Simulation summary

[PBEsol] α-cristobalite SiO2(101) with 4.9 single silanols per nm², band of the Ru-C stretch of CH bonded to two C and Ru (2 modes per cell) at the reacting site before the step O-Ru(EtCp)* + N2H4 → O-Ru(NHNH2)* + EtCpH (earlier: Ru(EtCp)(dmpd) binds at O-H and loses dmpd as Hdmpd; dmpd = 2,4-dimethylpentadienyl), 1.6 nm² cell (remark: not checked against measurements; another conformer than in r2SCAN+rVV10; less sure, as it couples to atoms that were held; rough, from few k-points): infrared intensity (per cell, summed over both in-plane directions) = 4.3 km/mol
[HSE06] monoclinic HfO2 (space group P21/c), interstitial Fe, net spin 4 μB at charge +2 and 3 μB at charge +1: transition level above valence band (+2/+1) = 3.46 eV, transition level below conduction band (+2/+1) = 2.26 eV
[HSE06 on r²SCAN geometries] amorphous 1:3:6 indium-gallium-zinc oxide, Ga atom (bonded to 4 O; 3.98 Å from the defect) at an O vacancy holding one H (charge -1; as H on metal; the missing O was bonded to 2 Ga and 2 Zn; nearest metals Zn at 1.8 Å, Zn at 2.2 Å, Ga at 2.7 Å, Ga at 3.1 Å and Ga at 3.4 Å) (remark: such values missed their lab check; a learned potential made the glass; it may ionize in a larger cell; metals trap two of the electrons, and in HSE06 such forms are almost never as stable as charge +1): quadrupole coupling C_Q of ⁷¹Ga = 17.8 MHz
[PBEsol ΔSCF on r²SCAN+rVV10 geometries] unpassivated germanium (100) in the p(2×2) tilted-dimer structure, C atom (in C2H6N; bonded to 3 H and N; one of 2 alike) of the adsorbed product of the step Hf(NMe2)3* → Hf(NMe2)2* + NMe2* (earlier: Hf(NMe2)4 dissociates at its bond to NMe2), adsorbed at a surface density of 0.78 × 10¹⁴ per cm² (remark: its lab check passed, but had no case like this; the product may have lower forms): core-level C 1s binding energy (from the vacuum level of the adsorbate-free surface, calibrated to one measured line) = 290.06 eV
[HSE06] β-Ga2O3, defect pair of an iron-on-gallium substitution and a calcium-on-gallium substitution, charge -1, spin 5/2, on the Ga site with 6 O at a mean 2.00 Å and the Ga site with 6 O at a mean 2.00 Å, about C1 symmetry, nucleus: O with 3 Ga at 1.85 to 2.11 Å and 1 Fe at 2.08 Å, 2.08 Å from the atom with the most spin: principal ¹⁷O hyperfine value (smallest in size) = -6.64 MHz, principal ¹⁷O hyperfine value (middle in size) = -6.92 MHz, principal ¹⁷O hyperfine value (largest in size) = -15.6 MHz, core-polarization part of the isotropic ¹⁷O hyperfine coupling = 2.12 MHz
[optB86b-vdW on r²SCAN geometries] tantalum carbide Ta2C (space group #164), titanium diffusion by exchange with a vacancy, occupying the Ta lattice site, associated with a missing Ta atom (remark: not checked against measurements): solute-vacancy binding energy (positive if they attract) = 0.12 eV
[LDA] cation-codoped polar orthorhombic ZrO2 containing Ca (6.25% of cation sites) and Nb (12.5% of cation sites), σ = 0, Zr26Nb4Ca2O64 SQS (one configuration), monodomain, direction 1 = longest axis, direction 3 = +P defined from the fluorite structure (remark: not checked against measurements): elastic constant C44 = 79 GPa, elastic constant C55 = 83 GPa, elastic constant C66 = 117 GPa
[HISS] P_Si near the nitrided SiO2/4H-SiC(11-20) interface, interface 1, depth 2.2 Å on the 4H-SiC side (remark: one site in one model; one charge is only metastable; the same calculation in HSE06 missed its lab check): transition level above valence band of 4H-SiC (+1/-1) = 3.82 eV
[TASK] V_O with NH added, near the amorphous Al2O3/amorphous In3GaZn2O8 interface, 0.4 Å deep in a-In3GaZn2O8, measured from interface 1 (remark: one site in one model; a metastable level in HSE06; the glass itself may hold the carrier; the passivant doesn't stay bonded at the defect; includes a wider rearrangement of the stack; an unsure charge correction; its depth differs with its charge; the same calculation in HSE06 missed its lab check): transition level above valence band of amorphous In3GaZn2O8 (+6/+5) = 0.40 eV, transition level above valence band of amorphous In3GaZn2O8 (+5/+4) = 0.06 eV
[RPBE//rev-vdW-DF2] H loss from cyclo[CH(O)CHCH2CH2CHCH]* to the surface, giving cyclo[CH(O)CHCHCH2CHCH]* + H*, on Ir(100): activation barrier from the adsorbed reactant = 0.48 eV
[HISS + one-dimensional multiphonon theory with HSE06 coupling] ordered Hf0.5Zr0.5O2 (space group #7), iron-on-hafnium substitution, total magnetic moment 6 μB for q = 0 and 5 μB for q = -1 (remark: the same atoms are lower as another defect; the spin is unsure; the host also self-traps holes; near or past the s-wave limit, so it only shows fast capture; such values missed their lab check badly, and real capture can be far faster): direct multiphonon capture cross-section at 300 K (hole capture at charge -1) = 4.7e-13 cm²
[r2SCAN] Sc atom migration along the coincidence-matched Rh(111)/TiN(111) heterointerface with Ti-terminated TiN, surface cell ratio 16:13, misorientation 13.9°, ε1 = -0.4% and ε2 = -0.4% in TiN (remark: this method missed its lab check; an idealized interface; metastable, as the host can rebuild around the defect): migration barrier of the pair of substitutional Sc and a vacancy on Rh sites (along [-101]) = 1.84 eV, migration barrier of the pair of substitutional Sc and a vacancy on Rh sites (along [1-21]) = 1.84 eV
[transition-state theory on r²SCAN+rVV10] amorphous GaF3, ligand transfer F* + SiHCl(CH3)2 → Cl* + SiHF(CH3)2, which hands Cl to a top Ga atom (originally bonded to 5 F), 1.39 nm² cell (remark: this method missed its lab check on barriers; one site of one small amorphous model): log10 of the rate of crossing the barrier in s⁻¹ (from the gas at 1 Torr, per free site, 150 °C) = 3.9, log10 of the rate of crossing the barrier in s⁻¹ (from the gas at 1 Torr, per free site, 250 °C) = 3.2, log10 of the rate of crossing the barrier in s⁻¹ (from the gas at 1 Torr, per free site, 350 °C) = 2.7, log10 of the rate constant of crossing the barrier in s⁻¹ (from the adsorbed state, 150 °C) = 9.1, log10 of the rate constant of crossing the barrier in s⁻¹ (from the adsorbed state, 250 °C) = 9.7, log10 of the rate constant of crossing the barrier in s⁻¹ (from the adsorbed state, 350 °C) = 10.1
[r2SCAN] O vacancy with 2 N in place of 2 O beside it near the interface of orthorhombic Hf0.5Zr0.5O2(100) on amorphous SiO2, depth into orthorhombic Hf0.5Zr0.5O2 from interface 1: 0.3 Å (remark: one site in one model; one charge is only metastable; the defect moves or rebonds away from this site; includes a wider rearrangement of the stack; the same calculation in HSE06 missed its lab check): transition level above valence band of orthorhombic Hf0.5Zr0.5O2 (0/-1) = 5.97 eV
[r2SCAN] Mg-doped t-ZrO2 (P42/nmc) with 3.12% cation substitution, 1.56% charge-compensating and 1.56% uncompensated O vacancies per O site, cell and ions relaxed to zero stress, single Zr31MgO62 SQS cell (remark: not checked against measurements): mean optical permittivity = 5.22
[PBEsol] a-Si3N4 with 4.3 NH2 sites/nm² and 4.3 NH sites/nm², band of the N-H stretch of weakly hydrogen-bonded NH bonded to two Si (one mode per cell) at the reacting site after the step N-H* + Hf(NMe2)4 → N-Hf(NMe2)3* + HNMe2, A_cell = 1.2 nm² (remark: such values missed their lab check in r2SCAN+rVV10; one small patch, and a learned potential made the glass; the product may have lower forms): harmonic wavenumber = 3493 cm-1